DFT results

A surface O atom (bonded to H and Al, and to Sn of the adsorbate; donating 2 H bonds to O; 0.3 Å above the adsorbate-free surface's top heavy atom) beside intact adsorbed SnCl4 on hydroxylated α-Al2O3(0001) surface with 15.3 bridging OH groups per nm² (0.73 nm⁻² coverage) was studied in r2SCAN on r2SCAN+rVV10 geometries (remark: a bond of the surface opens), where its Bader charge on O in the ground state equals -1.40 e and its Bader atomic charge q(O) in the core-hole final state, hole charge counted equals -0.89 e.
Within DFT-r2SCAN, the oxygen-carbon pair (O(i)–C(Ge)) in Ge (at the measured lattice, charge 0, atom: O with 2 Ge at 1.77 to 1.80 Å, part of the defect) is found to have a ground-state Bader charge of O of -1.22 e.